{"formula": "diffusion of the pair of substitutional As and a vacancy on Si sites along the (211) twin boundary in C11b MoSi2", "xc": "PBEsol", "remark": "not checked against measurements", "segregation energy relative to the same defect in bulk MoSi2 (negative = favourable) [eV]": -0.84}
{"formula": "monoclinic ZrO2", "sg": "P21/c", "case": "Cl on O's site next to Ta on Zr's site, charge 0, spin 1, on the O site with 3 Zr at a mean 2.09 Å, about C1 symmetry, nucleus: Cl with 1 Ta at 2.36 Å, 2 Zr at 2.44 to 2.61 Å and 3 O at 2.65 to 2.71 Å, part of the defect, 2.36 Å from the atom with the most spin", "xc": "HSE06", "local spin population from Voronoi analysis [electrons]": 0.056, "s contribution to the site's PAW-sphere spin magnetisation [electrons]": -0.001, "local p-channel spin population (PAW-sphere projection) [electrons]": -0.010, "d contribution to the site's PAW-sphere spin magnetisation [electrons]": 0.019}
{"formula": "the reaction SiH2I2* → SiHI2* + H* on Si-terminated NiSi2(111) precovered with 5.2 CH2CHCH2 per nm²", "case": "1.15 nm² cell", "xc": "harmonic transition-state theory on optB88-vdW//rev-vdW-DF2", "remark": "the same calculation in rev-vdW-DF2 missed its lab check on clean surfaces' barriers; the layer has a lower arrangement that the search missed; the surface itself rearranges; the search may have missed a lower arrangement of the layer; the barrier may be too low, as DFT didn't follow the whole path", "log10 of the reactive sticking coefficient at 300 °C, neglecting site blocking by the layer": -8.9}
{"formula": "gas-phase ion-pair formation e⁻ + SiCl3(hmds) → SiCl3⁻ + hmds⁺ (rearranged) + e⁻", "case": "hmds: bis(trimethylsilyl)amido", "xc": "PBE0-D3(BJ)//ωB97X-D3(BJ)", "remark": "not checked against measurements", "0 K thermochemical threshold energy [eV]": 7.46}
{"formula": "the reaction HCOOH* → HCO* + OH* on Ir(211) precovered with 1.8 CH2CHCH2 per nm²", "case": "1.09 nm² cell", "xc": "harmonic transition-state theory on rev-vdW-DF2", "remark": "this method missed its lab check on clean surfaces' barriers; any barrier to entering the layer is left out", "log10 of the reactive sticking coefficient at 300 °C, neglecting site blocking by the layer": -0.2}
{"formula": "TaAl3 (tantalum trialuminide)", "sg": "I4/mmm", "case": "tI8 D0₂₂, stretched along [111] under uniaxial stress", "xc": "r2SCAN", "remark": "past the first instability in r2SCAN", "length of the most stretched Ta–Al bond at 30% tensile strain [Å]": 3.549}
{"formula": "β-gallium sesquioxide", "case": "complex of lithium on the gallium site and indium on the gallium site (Li_Ga–In_Ga), charge -2, on the Ga site with 6 O at 1.94 to 2.07 Å, atom: Li with 6 O at 1.97 to 2.29 Å, part of the defect", "xc": "PBEsol ΔSCF on r²SCAN geometries", "remark": "such values missed their lab check, which had only other elements", "Li 1s XPS chemical shift vs. Li on the Ga site (q = -2) [eV]": 0.02}
{"formula": "NH2* on dmpd-precovered Ru(10-15) (1.2 dmpd/nm²)", "case": "1.69 nm² cell, dmpd: 2,4-dimethylpentadienyl", "xc": "r²SCAN+rVV10//rev-vdW-DF2", "remark": "the same calculation in rev-vdW-DF2 missed its lab check on clean surfaces", "reaction energy of formation from gaseous NH3 and gaseous H2 [eV]": -1.15}
{"formula": "clean NiAl(110) surface", "case": "ordered monolayer of the amine C8H19N (R-NH2 → RNH2*, R = octyl), surface density 3.46 molecules per nm², 2 in each cell", "xc": "rev-vdW-DF2", "remark": "not checked against measurements", "monolayer formation energy per molecule from the uncoated substrate and the vapor (negative values favorable) [eV]": -1.40, "energy change per unit area on reaction of the gas with the uncoated surface (negative if energy is released) [eV/nm²]": -4.9, "surface work function prior to functionalisation [eV]": 4.91}
{"formula": "α-cristobalite SiO2(101) slab bearing 4.9 single silanols (≡Si-OH) per square nanometer of surface", "case": "band of the bend of OH bonded to Hf and Si (the lower in wavenumber of 2 such; one mode per cell) at the reacting site before the step Hf-O-H* + TiCl4 → Hf-O-TiCl3* + HCl (earlier: HfCl4 binds at O-H and loses Cl as HCl, then H2O replaces the grafted group's Cl with OH, releasing HCl (three times)), slab model with a cell area of 1.6 nm²", "xc": "rev-vdW-DF2", "remark": "such values missed their lab check in r2SCAN+rVV10; less sure, as it couples to atoms that were held", "ω_harm [1/cm]": 498}
{"formula": "4H-carborundum", "case": "complex of sulfur on the carbon site and boron on the carbon site (S_C–B_C), 4H polytype, charge state +1, at the C site with 4 Si neighbors at 1.89 Å and the C site with 4 Si neighbors at 1.88–1.90 Å", "xc": "r2SCAN", "remark": "such values missed their lab check; the frozen core may make Si's shifts 10 to 20% too large", "ΔE_B(Si 2p) w.r.t. perfect bulk (initial-state approx., 1 atom, 1.3 Å from defect center) [eV]": 0.25, "Si 2p ΔBE (initial state, defective minus perfect crystal, 2-atom average at 2.5 Å from the defect center) [eV]": -0.31, "Si 2p ΔBE (initial state, defective minus perfect crystal, 2-atom average at 2.7 Å from the defect center) [eV]": 1.00, "ΔE_B(Si 2p) w.r.t. perfect bulk (initial-state approx., 1 atom, 3.3 Å from defect center) [eV]": -0.34, "ΔE_B(Si 2p) w.r.t. perfect bulk (initial-state approx., 1 atom, 3.6 Å from defect center) [eV]": 0.98, "ΔE_B(Si 2p) w.r.t. perfect bulk (initial-state approx., 1 atom, 4.5 Å from defect center) [eV]": 0.18}
{"formula": "bixbyite diindium trioxide", "case": "gold on the indium site (Au_In), charge +1, spin 1/2, on the In site with 6 O at a mean 2.18 Å, about Ci symmetry, nucleus: In with 6 O at 2.12 to 2.27 Å, 3.38 Å from the atom with the most spin, mean of 2 alike", "xc": "DD-PBE0 on HSE06 geometries", "remark": "this charge is never the stable one; the isotropic part lacks core polarization", "isotropic hyperfine coupling constant a_iso for ¹¹⁵In [MHz]": -47.1, "¹¹⁵In anisotropic HF coupling A_aniso (A∥ = A_iso + 2A_aniso) [MHz]": 1.13}
{"formula": "GaAs (gallium monoarsenide)", "case": "gold on the gallium site (Au_Ga), charge +1, spin 3/2, about C3v symmetry, nucleus: As with 4 Ga at 2.45 to 2.46 Å, 6.19 Å from the atom with the most spin, mean of 6 alike", "xc": "PBEsol on HSE06 geometries", "remark": "the ground state is unsure; not a gapped ground state in this method; the isotropic part lacks core polarization; in a test radical the isotropic part was over 25% off the all-electron value", "Fermi contact hyperfine constant of ⁷⁵As [MHz]": 3.99, "⁷⁵As anisotropic hyperfine constant b (A∥ = a + 2b) [MHz]": 5.00}
{"formula": "InGaZnO4 with an amorphous structure", "case": "O atom (bonded to 1 In and 2 Ga; 3.14 Å from the defect) at an O vacancy holding one H (charge -1; as H on metal; the missing O was bonded to 1 In, 2 Ga and 1 Zn; nearest metals Zn at 1.9 Å, Ga at 1.9 Å, In at 2.5 Å, Ga at 2.9 Å and Ga at 3.1 Å)", "xc": "r2SCAN", "remark": "such values missed their lab check; a learned potential made the glass; it may ionize in a larger cell; metals trap two of the electrons, and in HSE06 such forms are almost never as stable as charge +1; includes a lasting rearrangement of the glass", "¹⁷O quadrupolar coupling constant C_Q [MHz]": 5.73, "EFG asymmetry parameter η": 0.56}
{"formula": "amorphous Ga-Zn oxide (Ga:Zn = 1:2)", "case": "O atom (bonded to 1 Ga and 3 Zn; 3.67 Å from the defect) at interstitial H (charge -1; as a hydroxyl; nearest metals Zn at 2.4 Å, Zn at 2.5 Å, Zn at 2.6 Å, Zn at 2.6 Å and Ga at 3.2 Å)", "xc": "HSE06 on r²SCAN geometries", "remark": "such values missed their lab check; a learned potential made the glass; metals trap two of the electrons, and in HSE06 such forms are almost never as stable as charge +1; includes a lasting rearrangement of the glass", "¹⁷O quadrupolar coupling constant C_Q [MHz]": 2.44}
{"formula": "InAlP2", "sg": "P-4m2", "case": "S on P's site", "xc": "r2SCAN", "d_NN(S–Al) at q = -1 [Å]": 2.25, "displacement of S from the lattice site in charge state -1 [Å]": 0.69}
{"formula": "RhH(CO)4(a) → Rh(CO)4(a) + H(a) on the Rh(111) surface with a preadsorbed oxygen density of 7.9 atoms/nm²", "case": "periodic surface cell of 1.01 square nanometres", "xc": "harmonic transition-state theory on r²SCAN+rVV10//rev-vdW-DF2", "remark": "the same calculation in rev-vdW-DF2 missed its lab check on clean surfaces' barriers; a ligand is bound by another atom than usual; the layer rearranges into a higher form than its reference, and a lower one may exist; an adsorbed state may be short-lived; it may split as it lands; the search may have missed a lower arrangement of the layer; the saddle is mainly another motion than the bond's breaking; the slab's lower magnetic state isn't used; may be too fast, as any rise to the separated fragments isn't counted", "log10 k_f(200 °C) in s⁻¹": 12.3, "log10 k_f(300 °C) in s⁻¹": 12.6, "log10 k_f(400 °C) in s⁻¹": 12.8}
{"formula": "a 3-atom Zn cluster on Cu(111)", "case": "unreacted with the surface", "xc": "PBEsol", "remark": "the same calculation in r2SCAN+rVV10 missed its lab check; the heaped form may be barely stable, or a saddle", "energy of the heaped or upright form relative to the flat-lying form [eV]": 1.17}
{"formula": "gas-phase abstraction Hf(N(CH3)2)3Cp + CH3 → Hf(CH3NCH2)(N(CH3)2)2Cp + CH4", "xc": "PW6B95-D3(BJ)//ωB97X-D3(BJ)", "remark": "the same calculation in ωB97M-V missed its lab check on transition metals' reaction enthalpies", "Δ_rH(298 K) [kJ/mol]": -80.5}
{"formula": "B-diniobium pentoxide", "case": "vanadium on the niobium site", "xc": "r²SCAN with HSE06 band edges", "remark": "such peaks were too low in GaN; this method missed its lab check on levels", "PL band maximum ħω_max for radiative capture of a VBM hole in charge state -1 [eV]": 2.12}
{"formula": "tetragonal (P42/nmc) Hf0.5Zr0.5O2 with Zn on 3.12% of the cation sites and compensating vacancies on 1.56% of the O sites", "case": "clamped to the polar phase's (111) plane at +2% biaxial strain, in its own lowest orientation, one quasi-random Zr16Hf15ZnO63 cell", "xc": "r²SCAN+rVV10", "remark": "this method missed its lab check; the tetragonal cell is distorted, and is tetragonal only on average", "relative energy (polar Pca2_1 film = 0) [meV per formula unit]": 11.0}
{"formula": "a-In-Zn-O (cation ratio In:Zn = 1:3)", "case": "O atom (bonded to 4 Zn at 1.90 to 2.05 Å), defect-free, melt-quenched sample 7", "xc": "r²SCAN with semicore states", "remark": "such values missed their lab check; a learned potential made the glass", "¹⁷O quadrupolar coupling constant C_Q [MHz]": 1.60}
{"formula": "germanium (100) surface (2×1) whose dimers each carry one hydrogen atom and one OH group, with all the groups on the same side of the row", "case": "O atom (bonded to Mo; accepting an H bond from O; one of 2 alike) of intact adsorbed MoO2Cl2, coverage 0.78 × 10¹⁴ cm⁻²", "xc": "r²SCAN on r²SCAN+rVV10 geometries", "remark": "less sure, as electrons probably drifted into a level that the hole pulls down", "Bader charge on core-ionised O, counting the hole's positive charge [e]": -0.55, "Bader electron gain ΔN of the adsorbate in response to core ionization (overestimates the transferred charge)": 0.36}
{"formula": "AlN (aluminium nitride)", "case": "complex of a missing nitrogen atom and magnesium on the aluminum site (V_N–Mg_Al), charge +1, spin 1/2, about Cs symmetry, nucleus: Al with 3 N at 1.82 to 1.83 Å, 3.6 Å from the atom with the most spin", "xc": "PBEsol on HSE06 geometries", "²⁷Al quadrupolar coupling constant [MHz]": 27.0, "local spin population from Voronoi analysis [electrons]": 0.097}
{"formula": "Mo(110), with half a layer of O in threefold hollows (2×1)", "case": "C atom (in C5HF6O2; bonded to 3 F and C; one of 2 alike) of reacted hexafluoroacetylacetone (enol) (split into C5HF6O2 (on Mo) and H (on O)), coverage 0.89 per nm²", "xc": "r²SCAN ΔSCF on r²SCAN+rVV10 geometries", "remark": "not checked against measurements; other products may be lower", "core-level C 1s binding-energy shift (relative to C bonded to 3 F and C in gaseous Hhfac, a mean over 2 such atoms, after adding the adsorbate-free surface's work function) [eV]": -2.64, "initial-state part of the C 1s shift (relative to C bonded to 3 F and C in gaseous Hhfac, a mean over 2 such atoms, after adding the adsorbate-free surface's work function) [eV]": -0.13, "final-state (screening) part of the C 1s shift (relative to C bonded to 3 F and C in gaseous Hhfac, a mean over 2 such atoms, after adding the adsorbate-free surface's work function) [eV]": -2.51}
{"formula": "substrate-free ultrathin HfO2 film (polar orthorhombic Pmn21 parent phase, (010) orientation, 6 cation layers)", "case": "Miller indices referred to a 3.4 × 5.1 × 3.8 Å cell, 1 H2O adsorbed per 26 Å² surface cell on each side", "xc": "LDA on r²SCAN+rVV10 geometries", "remark": "the same calculation in r2SCAN+rVV10 missed its lab check", "surface formation energy (mean of both faces, relative to the crystal and free H2O at 0 K) [J/m^2]": 0.3, "adsorption energy per H2O relative to the bare film (negative if favorable) [eV]": -1.554}
{"formula": "RuAl (ruthenium monoaluminide)", "sg": "Pm-3m", "case": "N-O pair (interstitial N and interstitial O), CsCl-type, 108 sites, 3.02 Å separation, no host atom shared as a neighbour, N surrounded by 2 Al and 4 Ru, O by 2 Al and 2 Ru", "xc": "RPBE on rescaled r²SCAN geometries", "remark": "not checked against measurements; the interaction reaches far, so further shells and periodic images may matter", "binding energy E_b (positive values indicate an attractive interaction) [eV]": -0.290}
{"formula": "ordered Ga0.75Al0.25P", "sg": "P-43m", "case": "rhenium on the aluminum site (Re_Al), ordered alloy, chemical potentials referenced to the elemental phases", "xc": "r²SCAN with HSE06 band edges", "remark": "not checked against measurements", "formation energy with the Fermi level at midgap [eV]": 2.91, "thermodynamically stable charge state at E_F = E_VBM + E_g/2 [e]": 0.00}
{"formula": "amorphous In-Ga-Zn oxide (In:Ga:Zn = 2:3:1)", "case": "Ga atom (bonded to 5 O; 2.76 Å from the defect) at an O vacancy (charge 0; the missing O was bonded to 2 In and 2 Ga; nearest metals Ga at 1.6 Å, In at 1.8 Å, In at 2.5 Å, Ga at 2.8 Å and Zn at 2.9 Å)", "xc": "HSE06 on r²SCAN geometries", "remark": "such values missed their lab check; a learned potential made the glass", "⁷¹Ga quadrupole coupling constant (C_Q) [MHz]": 15.2}
{"formula": "alpha-aluminum(III) oxide", "sg": "R-3c", "case": "molybdenum interstitial (Mo_i), charge +2, spin 1, about S6 symmetry, nucleus: Mo with 6 O at 2.07 Å and 2 Al at 2.30 Å, part of the defect and with the most spin", "xc": "HSE06", "remark": "not checked against measurements", "molybdenum-95 NQCC [MHz]": 0.84, "EFG asymmetry parameter η": 0.00}
{"formula": "formation of ScI2* and I* from ScI3* on the Al/Sc-terminated Al3Sc(111) slab with C2H5 preadsorbed at a surface density of 5.2 nm⁻²", "case": "periodic surface cell of 1.16 square nanometres", "xc": "r²SCAN+rVV10//rev-vdW-DF2", "remark": "the same calculation in rev-vdW-DF2 missed its lab check on clean surfaces' barriers; the layer rearranges into a higher form than its reference, and a lower one may exist; getting through the layer probably has a higher barrier; only an estimate, as no saddle converged; it binds differently on the clean surface", "transition-state destabilisation relative to the clean surface, both energies referenced to the gas (positive = less stable) [eV]": 2.59}
{"formula": "gas-phase reaction MoCl4 + H2O2 → Mo(OOH)Cl3 + HCl", "xc": "ωB97X-D3(BJ)", "internuclear separation of the reacting Mo–Cl bond in the first reactant [Å]": 2.22, "Mayer bond index for the Mo-Cl bond that reacts in the first reactant": 1.12, "Hirshfeld partial charge on the Mo atom of the first reactant [e]": 0.61, "r(H-O) for the reacting bond of reactant 2 [Å]": 0.97, "MBO(H–O) for the reacting bond in the second reactant": 0.98}